Simulation summary

Task: estimate the PET-OMat-S (machine-learned potential) result for tetragonal KLi2PS4(100) surface in I-42m (d_slab = 13.0 Å).
Answer: γ_surf 0.23 J/m^2

Task: estimate the PET-OMAD-S (machine-learned potential) result for bct In(100) surface (d_slab = 6.7 Å) (remark: doubtful).
Answer: γ_surf 0.49 J/m^2
In the lab, In (I4/mmm) shows a mean surface energy of 0.674 J/m² (high temperature, near melting point).

Q: What does SevenNet-0 (machine-learned potential) give for 1T-PdTe2(10-10) surface (d_slab = 17.5 Å)?
A: The γ_surf is 0.17 J/m^2.

Q: What does DFT (PBE) give for orthorhombic TiPtSi2(100) surface in Pmn21 (d_slab = 8.1 Å)?
A: The γ_surf is 1.06 J/m^2.